Simulation summary

When a pair of neutral Zn and Sr atoms in vacuum (zero of energy at infinitely separated atoms, lowest electronic state obtained) is calculated with scalar-relativistic LDA (remark: not checked against measurements), the interaction potential at an internuclear distance of 3.25 Å is -0.189 eV and the interaction potential at an internuclear distance of 3.5 Å is -0.230 eV. We ran HSE06-D3//r2SCAN+rVV10 on HF adsorbed on fluorinated α-Al2O3(0001), with 5.1 terminal F and 5.1 bridging F per nm² (coverage 0.73 per nm², intact) (remark: not checked against measurements; a bond of the surface opens) and found that its adsorption energy, negative when adsorption is favourable is -0.72 eV. When a free-standing (101) film of 5 cation layers cut from tetragonal (P42/nmc) ZrO2 (indexed on a 3.6 × 3.6 × 5.2 Å cell, with 1 HF taken up on each face per 45 Å² cell) is calculated with PBEsol on r2SCAN+rVV10 geometries (remark: not checked against measurements), the surface energy (mean of both faces, relative to the crystal and free HF at 0 K) is 0.43 J m⁻², the excess energy over the bulk monoclinic (P21/c) polymorph and free HF molecules at 0 K is 200.7 meV per cation, the ΔE_bulk of the parent phase relative to the m-phase (P21/c) is 78.7 meV per cation and the reaction energy per HF taken up by the bare film (negative if exothermic) is -2.160 eV. We ran DLPNO-CCSD(T)/CBS//B3LYP-D4 plus ωB97M-V/SMD solvation on HF2⁻ attack on SiH2(OH)–OSiH3 (molecular model of HSQ) in water with cleavage of the Si–O bond (plus 3 explicit H2O, etchant conc. 1 M, proceeding associatively) (remark: this method missed its lab check) and found that its free energy of the pre-reaction complex with respect to the isolated reactants at 25 °C is 23.4 kJ/mol, its free energy of the Si–F bond-forming transition state TS1 relative to the isolated reactants at 25 °C is 45.8 kJ/mol, its free energy of the adduct intermediate relative to the isolated reactants at 25 °C is 31.3 kJ/mol and its G_rel of the product complex (25 °C, reference: infinitely separated reactants) is 4.1 kJ/mol. When the reaction Si2H6(g) → SiH3* + SiH3* (dissociative adsorption) at the two atoms of one dimer (bare Si and bare Si) on H-precovered Si(001)-(2×1), reaction site excepted, with one Ge atom as the nearest non-bonded top-layer neighbour of like type (2.36 nm² simulation cell) is calculated with transition-state theory on rev-vdW-DF2//r2SCAN+rVV10 (remark: r2SCAN+rVV10 missed its lab check on barriers), the base-10 logarithm of the per-site rate (s⁻¹, per free site) of barrier crossing from the gas at 1 Torr and 400 °C is 1.1, the base-10 logarithm of the per-site rate (s⁻¹, per free site) of barrier crossing from the gas at 1 Torr and 600 °C is 1.3, the base-10 logarithm of the per-site rate (s⁻¹, per free site) of barrier crossing from the gas at 1 Torr and 800 °C is 1.4, the base-10 logarithm of the per-site rate (s⁻¹, per free site) of barrier crossing from the gas at 1 Torr and 1000 °C is 1.6, the log₁₀ of the first-order rate constant for reaction from the adsorbed state, in s⁻¹, at 400 °C is 8.8 and the log₁₀ of the first-order rate constant for reaction from the adsorbed state, in s⁻¹, at 600 °C is 9.5. We ran RPBE//rev-vdW-DF2 on the reaction AlCpI2* → AlCpI* + I* on Al-terminated Al3Ta(110) and found that its barrier height from the adsorbed reactant to the transition state is 0.09 eV and its ETS − E(gas-phase reactant) is -1.06 eV. When the reaction Ru(CH2CHCHCH2)(PhEt)* + O* → Ru(cyclo[C(CH2CH2)CHCHCHCHCH])(CH2CHCHCH2)* + OH* on Ru(10-15) (PhEt: ethylbenzene) is calculated with harmonic transition-state theory on rev-vdW-DF2 (remark: this method missed its lab check on barriers; a bond is so stretched that an adsorbate may be little more than its pieces; only an estimate, as no saddle converged; further bonds break past the saddle), the log10 of the backward rate constant in site⁻¹ s⁻¹ at 300 °C and unit coverages is -10.5. When a metal with a share of the trapped electrons at an O vacancy (charge 0) in amorphous phase of In-Ga-Zn-O with 2:1:1 cation stoichiometry is calculated with HSE06 on r2SCAN geometries (remark: such values missed their lab check, which had only other elements; a learned potential made the glass; some sites may ionize in a larger cell; some sites include a lasting rearrangement of the glass), the site-averaged magnitude of C_Q for ¹¹⁵In coordinated to 5 O (8 sites) is 229 MHz. When the surface reaction CH3C(O)CHCCH_ads → CH3CCHCCH_ads + O_ads on single-crystal Mo(321) is calculated with r2SCAN+rVV10//rev-vdW-DF2 (remark: the same calculation in rev-vdW-DF2 missed its lab check), the barrier height from the adsorbed reactant to the transition state is 0.30 eV. When gaseous Sc(MeCp)⁻ (doublet, anion of: (methylcyclopentadienyl)scandium) is calculated with ωB97X-D3(BJ), the shortest center-to-ligand Sc-C distance is 2.465 Å and the maximum centre-to-ligand Sc–C distance is 2.557 Å. We ran rev-vdW-DF2 on the reaction Hf(N(CH3)2)2(NH2)* + H* → Hf(N(CH3)2)(NH2)* + HN(CH3)2* on Hf/N-terminated HfN(100) (remark: this method missed its lab check; the program warned about an electronic state; a lower minimum lies just before the saddle; only an estimate, as no saddle converged) and found that its transition-state energy relative to the separately adsorbed reactants is 1.51 eV. We ran DFT (r2SCAN) on an In atom (bonded to 5 O; to 6 O without the defect; 2.22 Å from the defect) at an O vacancy (charge 0; the missing O was bonded to 2 In, 1 Ga and 1 Zn; nearest metals In at 1.9 Å, In at 2.2 Å, Ga at 2.4 Å, Zn at 3.0 Å and Zn at 3.4 Å) in amorphous phase of In-Ga-Zn-O with 2:1:3 cation stoichiometry (remark: such values missed their lab check, which had only other elements; a learned potential made the glass; includes a lasting rearrangement of the glass) and found that its quadrupole coupling constant C_Q of ¹¹⁵In is 234 MHz and its EFG asymmetry parameter η is 0.85. We ran HISS on self-trapped holes (a peroxide at charge +2) in amorphous In-Ga-Zn oxide (In:Ga:Zn = 4:2:3) (on atoms within a few Å of an O site at the top of the valence band, originally bonded to Zn at 1.90 Å, In at 2.04 Å, In at 2.17 Å, Fermi level at the conduction band minimum, against the perfect film) (remark: a learned potential made the glass; not checked against measurements, and a related check on crystals missed; a single hole may be bound too weakly; one site in one model) and found that its E_f (q = +1) is 1.95 eV. We ran r2SCAN on HSE06 geometries on C on N's site next to a vacancy of N in Si2N2O (Cmc21) (charge -1, spin 1/2, about C1 symmetry, nucleus: Si with 1 O at 1.66 Å, 1 N at 1.75 Å and 1 C at 1.76 Å, 2.99 Å from the atom with the most spin) and found that its atomic spin population (Voronoi partitioning) is 0.165 electrons. We ran DFT-LDA on Ba-doped polar orthorhombic ZrO2 (Pca2₁) with Ba on 3.12% of cation sites and charge-compensating vacancies on 1.56% of O sites (one Zr31BaO63 quasi-random supercell as a single-domain (111) film, equibiaxial strain of +3%, Voigt axes set with 1 on the long axis and 3 on the polarization vector counted from the fluorite structure) (remark: not checked against measurements) and found that its second-order elastic constant C44 is 70 GPa, its second-order elastic constant C55 is 50 GPa and its second-order elastic constant C66 is 82 GPa. When an H atom (neighbours Zn at 1.60 Å (which has 3 O), Zn at 1.73 Å (4 O); nearest O at 2.71 and 2.76 Å) at an O vacancy holding two H (charge +2; as one H on metal and a hydroxyl; the missing O was bonded to 2 In and 2 Zn; nearest metals Zn at 1.8 Å, Zn at 2.3 Å, In at 2.5 Å, In at 2.6 Å and Zn at 2.8 Å) in amorphous oxide of In and Zn in the atomic ratio 1:3 is calculated with HSE06 on r2SCAN geometries (remark: such values missed their lab check, which had only other elements; a learned potential made the glass; the sign means little, as η is near 1), the quadrupolar coupling C_Q(²H) is 0.050 MHz and the EFG asymmetry parameter η is 0.92. We ran ωB97X-D3(BJ) on an intermediate of the gas-phase ligand exchange Ir(acac)(CO)2 + SiH3N(CH3)2 → Ir(N(CH3)2)(CO)2 + SiH3OC(CH3)(CHC(CH3)(O)) (singlet, with both the old and the new bonds; acac: acetylacetonate) and found that its Si–O separation for the bond created by the reaction is 1.91 Å and its Mayer bond index of the Si-O bond that the reaction creates is 0.75. We ran rev-vdW-DF2 on r2SCAN+rVV10 geometries on one Ar atom in Nb2O5 in non-crystalline form (site of lowest insertion energy in one supercell, nearest atom of the unperturbed glass 2.72 Å from its center, tightest contact Ar–O 2.87 Å) (remark: not checked against measurements; a learned potential made the glass) and found that its energy of solution from the gas phase (negative if energetically favourable) is 0.18 eV. When the gas-phase reaction SiMe3Cl + NH3 → SiMe2Cl(NH2) + CH4 is calculated with CCSD(T)//PBE0-D3(BJ), the reaction enthalpy at 298 K is -63.4 kJ/mol. We ran harmonic transition-state theory on RPBE//rev-vdW-DF2 on the surface reaction CF2_ads → CF_ads + F_ads on single-crystal Rh(111) and found that its log10 of the forward rate coefficient in s⁻¹ at 200 °C is 8.5, its log10 of the forward rate coefficient in s⁻¹ at 300 °C is 9.2, its log10 of the forward rate coefficient in s⁻¹ at 400 °C is 9.8 and its log10 of the backward rate constant in site⁻¹ s⁻¹ at 300 °C and unit coverages is 3.9. When the recoil ejection of Si from the surface of bare α-quartz SiO2(0001), closed by siloxane bridges (26.31 eV primary knock-on atom Si, 0.63 Å deeper than the outermost atom, 4 Si–O bonds to the slab, directed along the normal toward vacuum, 1.44 nm² cell, 0 K, one simulation) is calculated with r2SCAN molecular dynamics, the sphere-integrated magnetic moment on the Si after 37.79 fs is 0.29 Bohr magnetons, the sphere-integrated magnetic moment on the Si after 48.19 fs is 0.35 Bohr magnetons, the sphere-integrated magnetic moment on the Si after 58.22 fs is 0.38 Bohr magnetons, the sphere-integrated magnetic moment on the Si after 71.94 fs is 0.47 Bohr magnetons and the sphere-integrated magnetic moment on the Si after 84.36 fs is 0.48 Bohr magnetons. When the gas-phase reaction Bi(NiPr2)3 → Bi(NHiPr)(NiPr2)2 + propene is calculated with transition-state theory on ωB97M(2)//PBE0-D3(BJ) (remark: not checked against measurements), the log10 k_uni (s⁻¹) in the high-pressure limit at 200 °C is -13.2, the log10 k_uni (s⁻¹) in the high-pressure limit at 300 °C is -8.5 and the log10 k_uni (s⁻¹) in the high-pressure limit at 400 °C is -5.2. When V_O near the interface of orthorhombic Hf0.5Zr0.5O2 with its (100) face on amorphous SiO2 (5.0 Å into the amorphous SiO2 from interface 1, total charge 0, reaction: Si-Si + H2O → Si-OH + H-Si) is calculated with r2SCAN+rVV10 + transition-state theory with a kT/h prefactor (remark: one path at one site in one model; may include a change elsewhere in the stack; the products have a lower arrangement; not checked against measurements), the base-10 logarithm of the reverse rate constant (s⁻¹) including zero-point energy at 125 °C is -19.0 and the base-10 logarithm of the reverse rate constant (s⁻¹) including zero-point energy at 400 °C is -5.7. When I atom transfer from adsorbed SiI2 to the Si-terminated NbSi2(10-12) surface, leaving SiI* is calculated with r2SCAN+rVV10//rev-vdW-DF2 (remark: the same calculation in rev-vdW-DF2 missed its lab check), the ETS − E(gas-phase reactant) is -2.60 eV.